- gas-phase dissociative ionization e⁻ + Pt(MeCp)Me3 → PtMe3 + MeCp⁺ + 2 e⁻: r2SCAN-D4//ωB97X-D3(BJ) (remark: not checked against measurements; a ground state's spin is unsure) thermochemical threshold energy at 0 K 10.83 eV